Formula & System & Method & Remark & Result \\
\hline
isolated neutral Ag–Sb atom pair & lowest-energy state found, with respect to the isolated atoms & scalar-relativistic ωB97M-V & not checked against measurements & pair interaction energy at an interatomic distance of 1.4 Å 47.01 eV; pair interaction energy at an interatomic distance of 1.5 Å 29.93 eV; pair interaction energy at an interatomic distance of 1.6 Å 18.86 eV; pair interaction energy at an interatomic distance of 1.8 Å 6.862 eV; pair interaction energy at an interatomic distance of 2 Å 1.646 eV; pair interaction energy at an interatomic distance of 2.2 Å -0.579 eV \\
free pair of neutral zirconium atoms & lowest-energy state found, with respect to the isolated atoms & scalar-relativistic r2SCAN & not checked against measurements & pair interaction energy at an interatomic distance of 0.3 Å 9826.1 eV; pair interaction energy at an interatomic distance of 0.4 Å 4669.6 eV; pair interaction energy at an interatomic distance of 0.45 Å 3344.8 eV; pair interaction energy at an interatomic distance of 0.5 Å 2386.2 eV; pair interaction energy at an interatomic distance of 0.6 Å 1313.0 eV; pair interaction energy at an interatomic distance of 0.7 Å 787.5 eV \\
isolated neutral As–Bi atom pair & lowest-energy state found, with respect to the isolated atoms & scalar-relativistic LDA & not checked against measurements & pair interaction energy at an interatomic distance of 0.35 Å 9402.3 eV; pair interaction energy at an interatomic distance of 0.4 Å 6499.1 eV; pair interaction energy at an interatomic distance of 0.45 Å 4590.7 eV; pair interaction energy at an interatomic distance of 0.5 Å 3273.5 eV; pair interaction energy at an interatomic distance of 0.6 Å 1754.7 eV; pair interaction energy at an interatomic distance of 0.7 Å 1015.8 eV \\
an isolated pair of neutral Ag and Au atoms & lowest electronic state found, relative to the separate atoms & scalar-relativistic MP2 & not checked against measurements & pair interaction energy at an interatomic distance of 1.5 Å 32.68 eV; pair interaction energy at an interatomic distance of 1.6 Å 20.19 eV; pair interaction energy at an interatomic distance of 1.8 Å 6.388 eV; pair interaction energy at an interatomic distance of 2 Å 0.556 eV; pair interaction energy at an interatomic distance of 2.2 Å -1.673 eV; pair interaction energy at an interatomic distance of 2.4 Å -2.314 eV \\
an isolated pair of neutral C and Rb atoms & lowest electronic state found, relative to the separate atoms & scalar-relativistic CCSD(T) & not checked against measurements & pair interaction energy at an interatomic distance of 1.5 Å 5.331 eV; pair interaction energy at an interatomic distance of 1.6 Å 3.601 eV; pair interaction energy at an interatomic distance of 1.8 Å 1.500 eV; pair interaction energy at an interatomic distance of 2 Å -0.230 eV; pair interaction energy at an interatomic distance of 2.2 Å -1.331 eV \\
isolated neutral As–Pb atom pair & lowest-energy state found, with respect to the isolated atoms & scalar-relativistic ωB97M-V & not checked against measurements; lacks spin-orbit coupling, which matters here & pair interaction energy at an interatomic distance of 1.1 Å 144.6 eV; pair interaction energy at an interatomic distance of 1.2 Å 92.09 eV; pair interaction energy at an interatomic distance of 1.3 Å 59.16 eV; pair interaction energy at an interatomic distance of 1.4 Å 37.98 eV; pair interaction energy at an interatomic distance of 1.5 Å 24.08 eV; pair interaction energy at an interatomic distance of 1.6 Å 14.84 eV \\
isolated neutral Be–Ba atom pair & lowest-energy state found, with respect to the isolated atoms & scalar-relativistic r2SCAN & not checked against measurements & pair interaction energy at an interatomic distance of 0.4 Å 908.4 eV; pair interaction energy at an interatomic distance of 0.45 Å 678.9 eV; pair interaction energy at an interatomic distance of 0.5 Å 515.4 eV; pair interaction energy at an interatomic distance of 0.6 Å 306.0 eV; pair interaction energy at an interatomic distance of 0.7 Å 189.8 eV; pair interaction energy at an interatomic distance of 0.8 Å 123.9 eV \\
isolated neutral Ti–Cr atom pair & lowest-energy state found, with respect to the isolated atoms & scalar-relativistic r2SCAN & not checked against measurements & pair interaction energy at an interatomic distance of 0.5 Å 999.1 eV; pair interaction energy at an interatomic distance of 0.6 Å 527.8 eV; pair interaction energy at an interatomic distance of 0.7 Å 281.9 eV \\